Simulation summary

Task: estimate the HSE06 result for Cd2SeTe3Zn2 (C2).
Answer: calculated energy band gap 1.76 eV